When ZnSiN2 (Pna21) is measured, the refractive index is 2.179 (film, at 676.4 nm, in the basal plane, TE min guided mode, assumed to be n_x). With DFT (PBE), we obtain for zinc silicon nitride (space group P3m1) (remark: doubtful) a mean electronic relative permittivity of 6.185 and a long-wavelength refractive index (mean over directions) of 2.487.
Calculations on Sr₂HfTiO₆ (space group Pmm2) (applied [010]–[100] shear of +4.5%) with DFT (PBEsol) yield a mean electron mass of 1.49 electron masses.